First-principles data

1. monolayer NbOBr₂ (NbOI₂ type), at +2% strain along the halogen-bridged axis with the other axis held, uniform polarization reversal at fixed lattice: HSE06 on r2SCAN+rVV10 geometries (remark: not checked against measurements; not at this method's own saddle) polarisation switching barrier 33.61 meV per 8-atom cell
2. an NbOI2-type monolayer of NbOClI (Cl and I on alternate bridges, with the metals paired across Cl), uniform polarization reversal at fixed lattice: r2SCAN+rVV10 (remark: not checked against measurements) polarisation switching barrier 11.79 meV per 8-atom cell